Calculated properties

Crystal & Space group & Case & Method & Remark & Ionization potential (IP) [eV] \\
\hline
Pt2S3Se & - & sheet & HSE06 hybrid DFT & - & 6.75 \\
RbKAg$_{2}$Te$_{2}$ (11$\bar{2}$0) & P$\bar{3}$m1 & 9.5-Å-thick slab & DFT (PBEsol) & - & 4.46 \\
GaAlS$_{3}$ (0 1 0) & Pnma & 7.1-Å-thick slab & r2SCAN meta-GGA & - & 6.95 \\
YAl3O6 & - & (100) film, about 10 Å thick (on the ordered crystal's own axes), with Sc for the outermost Al & HSE06 hybrid DFT & - & 3.22 \\
WMo$_{4}$S$_{4}$Se$_{6}$ & - & Te at the Se position (site 1 of 6) in a sheet, sublattice concentration 1/12 & DFT (PBEsol) & doubtful & 5.67 \\
CsAlSe$_{2}$ (0 0 1) & C2/c & 22.2-Å-thick slab & r2SCAN meta-GGA & - & 5.36 \\
CaSn$_{2}$Br$_{6}$ & C2/m & 2D slab, 2-layer-thick film & DFT-LDA & - & 6.62 \\
MgV$_{2}$O$_{6}$ (0 0 1) & C2/c & 10.8-Å-thick slab & OFR2 & - & 8.03 \\
Ga$_{2}$GeTe (1 1 0) & I$\bar{4}$2d & 8.4-Å-thick slab & DFT (PBEsol) & - & 4.62 \\
VPO$_{5}$ & P4/nmm & 2D slab, 2-layer-thick film & r2SCAN meta-GGA & - & 7.96 \\
Hf$_{2}$PtNiSi$_{2}$ (11$\bar{2}$0) & R3m & 10.4-Å-thick slab & DFT (PBEsol) & - & 4.11 \\
CaBiO$_{3}$ (0 1 0) & P2$_{1}$/c & 12.0-Å-thick slab & r2SCAN meta-GGA & - & 5.65 \\